Calculations on Mg8Ta3NbO18 in P3 with r²SCAN yield a mean electron mass of 2.03 electron masses.
Calculations on MgZn3Se2TeS in Cm with r2SCAN-L yield a hole mass (harmonic mean over directions) of 0.363 m_e and an energy of mixing from MgZn3Se2Te2 and MgZn3Se2S2 in the Cmm2 structure of 16.35 meV/atom.
Calculations on the cuprous oxide(100) surface in Cmcm (3.7-Å-thick slab) with HSE12s yield a theoretical band gap of 2.48 eV. Experimentally, bulk Cu2O (Pn-3m) has a band gap of 2.0 eV (bulk).
With MS2, we obtain for potassium hexafluoroosmate(V) in R-3 a largest spin moment on one atom of 2.208 μB.
With HSE, we obtain for a neutral missing Pd atom (site 5 of 5) in Pd12In3Sb in P4/mmm (calculated in a cell of 32 atoms) a density of states within about 0.4 eV of the Fermi level of 0.380 states/eV per atom.
With SevenNet-0 (machine-learned potential), we obtain for the diaspore-type HGaO2(010) surface (4.5-Å-thick slab) a surface energy of 0.98 J/m².
With HSE, we obtain for the In2TeMoO8(010) surface in Cmmm (6.9-Å-thick slab) a theoretical smallest direct gap of 1.834 eV.
Calculations on B5P2AsSb2 in P1 with PBEsol+D3(BJ) yield a volume of 13.9 Å³ per atom.
Calculations on the SrHN(110) surface in I4mm (7.9-Å-thick slab) with r2SCAN+SOC (remark: doubtful: this method may have relaxed the cell to another structure than the given one) yield a surface energy of 0.26 J/m².
Calculations on a neutral missing Te atom (site 2 of 4) in MgCd2SeTe2 in Cm (vs. pure elements, 36 atoms/cell) with HSE yield a defect formation energy of 3.19 eV.
Calculations on the Zr2ZnAl(010) surface in Amm2 (10.1-Å-thick slab) with LDA yield a density of states within about 0.2 eV of the Fermi level of 1.168 states/eV per atom.
With HSE, we obtain for Li substituting for Sc in rock-salt ScN in Fm-3m (1 in 16) a theoretical widest gap near the Fermi level of 1.174 eV and a theoretical gap between filled and empty levels of 0.000 eV. In the lab, undoped ScN (Fm-3m) shows a band gap of 0.9 eV.
With HSE, we obtain for a substitutional Ta impurity at the Hf site (site 2 of 2) in TiHf2NbO8 in Pmm2 (1 out of 4) a density of states within about 0.4 eV of the Fermi level of 0.075 states/eV per atom.
Calculations on the CsAlH2(100) surface in Cmcm (11.9-Å-thick slab) with N12-SX yield a theoretical band gap of 0.80 eV.
Calculations on a substitutional Nb impurity at the Ti site in Ti2GeN in P6_3/mmc (1 out of 16) with r²SCAN yield a density of states within about 0.4 eV of the Fermi level of 0.528 states/eV per atom.
Calculations on Fe2Hf3Si4 in C2/m with r²SCAN yield a volume of 14.9 Å³ per atom.